First-principles data

At the ωB97M-V//ωB97X-D3(BJ) level, the gas-phase protolysis WH2Cp2 + (CH3)2NNH2 → WH(CH3N(CH3)NH)Cp2 + H2 shows a ratio of the Eckart tunneling-corrected to the uncorrected rate constant for the highest TS at 100 °C of 1.2, a ratio of the Eckart tunneling-corrected to the uncorrected rate constant for the highest TS at 200 °C of 1.1, a ratio of the Eckart tunneling-corrected to the uncorrected rate constant for the highest TS at 300 °C of 1.1 and a ratio of the Eckart tunneling-corrected to the uncorrected rate constant for the highest TS at 400 °C of 1.
At the ωB97M-V//ωB97X-D3(BJ) level, the gas-phase protolysis Pt(CH3)3Cp + HBr → Pt(CH3)2CpBr + CH4 shows a ratio of the Eckart tunneling-corrected to the uncorrected rate constant for the highest TS at 100 °C of 1.4, a ratio of the Eckart tunneling-corrected to the uncorrected rate constant for the highest TS at 200 °C of 1.2, a ratio of the Eckart tunneling-corrected to the uncorrected rate constant for the highest TS at 300 °C of 1.2 and a ratio of the Eckart tunneling-corrected to the uncorrected rate constant for the highest TS at 400 °C of 1.1.
At the ωB97M-V//ωB97X-D3(BJ) level, the gas-phase ligand exchange Ti(CH3CH(CH3)O)4 + SiH2Cl2 → Ti(CH3CH(CH3)O)3Cl + SiH2ClOCH(CH3)2 shows a ratio of the Eckart tunneling-corrected to the uncorrected rate constant for the highest TS at 100 °C of 1, a ratio of the Eckart tunneling-corrected to the uncorrected rate constant for the highest TS at 200 °C of 1, a ratio of the Eckart tunneling-corrected to the uncorrected rate constant for the highest TS at 300 °C of 1 and a ratio of the Eckart tunneling-corrected to the uncorrected rate constant for the highest TS at 400 °C of 1.
At the ωB97M-V//ωB97X-D3(BJ) level, the gas-phase abstraction Al(CH3CH(CH3)O)(CH3)2 + Cl → Al(CH3CH(CH3)O)(CH2)(CH3) + HCl shows a ratio of the Eckart tunneling-corrected to the uncorrected rate constant for the highest TS at 100 °C of 1, a ratio of the Eckart tunneling-corrected to the uncorrected rate constant for the highest TS at 200 °C of 1, a ratio of the Eckart tunneling-corrected to the uncorrected rate constant for the highest TS at 300 °C of 1 and a ratio of the Eckart tunneling-corrected to the uncorrected rate constant for the highest TS at 400 °C of 1.